Calculated properties

| compound | space group | case | theory | remark | total magnetic moment per cell [Bohr magnetons] | maximum local spin moment [Bohr magnetons] |
|---|---|---|---|---|---|---|
| sodalite-type Mg4P6N12S | - | silver-for-magnesium substitution, 25% Ag doping | r2SCAN+D3(BJ)-ATM | - | 0.998 | 0.275 |
| KLiSO4 | P63 | P substituting for O (2-fold site), 1 in 24 | HSE03 | - | 1 | 0.378 |
| KLi2LuSb2 | P-3m1 | Hf substituting for Lu, 1 in 4 | rMS-RPBEl | - | 1 | 0.416 |
| ordered In0.25Ga0.75P0.75Sb0.25 | P3m1 | zinc-for-gallium substitution (next to 1 P and 3 Sb), site fraction 1/12 | HSE06 | doubtful | 0.000 | 0.000 |